Compound & Symmetry & Theory & Result \\
\hline
lithium calcium gallium nitride LiCa$_{4}$Ga$_{3}$N$_{6}$ & No. 229 & PBEsol & elastic constant C44 29.57 GPa; Poisson's ratio (Hill average) 0.282; longitudinal speed of sound in a polycrystal 5.731 km/s; transverse speed of sound in a polycrystal 3.157 km/s; elastic Debye temperature 419.0 K \\
rubidium rhodium sulfide RbRhS$_{2}$ & No. 160 & PET-MAD-S 1.6+D3(BJ) (machine-learned potential) & elastic constant C44 35.70 GPa; Poisson's ratio (Hill average) 0.275; longitudinal speed of sound in a polycrystal 4.916 km/s; transverse speed of sound in a polycrystal 2.741 km/s; elastic Debye temperature 330.3 K \\
TiMo$_{2}$ intermetallic & No. 129 & PET-MAD-S 1.6 (machine-learned potential) & elastic constant C44 66.55 GPa; Poisson's ratio (Hill average) 0.294; longitudinal speed of sound in a polycrystal 5.462 km/s; transverse speed of sound in a polycrystal 2.948 km/s; elastic Debye temperature 387.6 K \\
strontium yttrium silicide SrYSi$_{4}$ & No. 119 & PET-OMat-S (machine-learned potential) & elastic constant C44 26.40 GPa; Poisson's ratio (Hill average) 0.322; longitudinal speed of sound in a polycrystal 5.195 km/s; transverse speed of sound in a polycrystal 2.660 km/s; elastic Debye temperature 321.2 K \\
TiCu$_{2}$ intermetallic & No. 191 & SevenNet-l3i5 (machine-learned potential) & elastic constant C44 24.53 GPa; Poisson's ratio (Hill average) 0.382; longitudinal speed of sound in a polycrystal 5.029 km/s; transverse speed of sound in a polycrystal 2.201 km/s; elastic Debye temperature 311.4 K \\
Ge$_{5}$SnS$_{4}$Se$_{2}$ & No. 164 & PBEsol & elastic constant C44 68.87 GPa; Poisson's ratio (Hill average) 0.216; longitudinal speed of sound in a polycrystal 5.040 km/s; transverse speed of sound in a polycrystal 3.031 km/s; elastic Debye temperature 364.3 K \\
ordered InP$_{0.6}$As$_{0.4}$ & No. 119 & GFN1-xTB (tight binding) & elastic constant C44 24.61 GPa; Poisson's ratio (Hill average) 0.353; Vickers hardness (empirical estimate) 3.034 GPa; longitudinal speed of sound in a polycrystal 4.204 km/s; transverse speed of sound in a polycrystal 2.004 km/s; elastic Debye temperature 223.4 K \\
ordered Zn$_{0.2}$Cd$_{0.8}$S$_{0.4}$Te$_{0.6}$ & No. 160 & PBEsol & elastic constant C44 13.43 GPa; Poisson's ratio (Hill average) 0.349; longitudinal speed of sound in a polycrystal 3.571 km/s; transverse speed of sound in a polycrystal 1.718 km/s; elastic Debye temperature 187.4 K \\